DFT results

When Ni3MnO4 (Cmmm) is calculated with r2SCAN+U, the crystallographic density Dx is 6.40 g cm⁻³ and the formation energy with respect to competing phases is 15 meV atom⁻¹. We ran a calculation of effective masses (r2SCAN on HSE06's structure, without spin-orbit coupling) on Ga₅SbP₄ (Cm, #8) and found that its avg. mh* is 0.30 m_e, its electron DOS mass is 0.57 m_e, its electron effective mass in the lightest direction is 0.18 m_e, its maximum directional electron effective mass is 0.76 m_e, its splitting between the lowest and next conduction bands at the conduction band minimum is 0.25 eV and its valence-band DOS effective mass is 1.42 m_e.